| crystal | space group | system | experiment | theory | remark | result |
|---|---|---|---|---|---|---|
| NbS3SeW | Pm, #6 | - | - | r2SCAN+rVV10 | - | density of states within about 0.2 eV of the Fermi level 0.389 states/eV per atom |
| A15 IrMo3 | - | Ta on the Mo site (Ta_{Mo}), doped with 16.7% tantalum | - | DFT-r2SCAN | - | lattice constant a 4.998 Å; mean distance from the doped site to its 14 nearest neighbours 2.905 Å; change in volume per atom 1.819 % |
| MoPtRh | I4mm, #107 | (110) slab, 5.8 Å slab | - | DFT-r2SCAN | - | calculated band gap 0.00 eV |
| Nb5Ta2V5 | P2/m, #10 | - | - | DFT (LDA) | doubtful: it includes the strain energy of another functional's geometry | formation energy 0.10 eV per atom |
| β-As2Te3 | R-3m, #166 | Bi on the As site (Bi_{As}), substituted fraction x = 1/14 | undoped As2Te3 (amorphous): optical gap 0.83 eV (298 K, Tauc gap) | HISS+SOC | - | calculated widest gap near the Fermi level 0.495 eV; calculated gap between filled and empty levels 0.495 eV |
| CaV2Ga4 | I4/mmm | neutral Ca-on-Ga antisite, 28-atom cell, from the pure elements | - | DFT (LDA) | doubtful: it includes the strain energy of another functional's geometry | formation energy 2.48 eV |
| Tl2TeCl2Br4 | C2/m | - | - | DFT-PBEsol | without LO-TO splitting | highest zone-center phonon frequency 254 cm⁻¹ |
| NiPtZr2 | Pmc2_1, #26 | - | - | MACE-MPA-0 (machine-learned potential) | - | elastic Debye temperature 255.5 K |
| tavorite-type FLiNiO4S | - | neutral S-on-Ni antisite (S_{Ni}) (site 1 of 2), 32-atom supercell | - | PBEsol+DMFT | - | largest lasting moment of a d shell in the paramagnet 1.901 μB; largest instantaneous moment of a d shell 1.927 μB |
| Sb2SeTe2 | P-1, #2 | neutral Se-on-Te antisite (Se_{Te}) (site 3 of 3), pure-element reservoirs, 30-atom supercell | - | PET-OMat-S+D3(BJ) (machine-learned potential) | - | formation energy -0.31 eV |
| HK3Te | Pm-3m, #221 | Bi on the Te site (Bi_{Te}), substituted fraction x = 1/8 | - | DFT-HSE06 | doubtful: differences from other cells or methods may come from unequal k-meshes, smearings or other settings | largest spin moment on one atom 0.341 μB |
| BiSbSe2Te | R3m, #160 | two-dimensional crystal, 1 layer thick | - | PET-OMat-S+D3(BJ) (machine-learned potential) | - | cleavage energy 0.36 J/m² |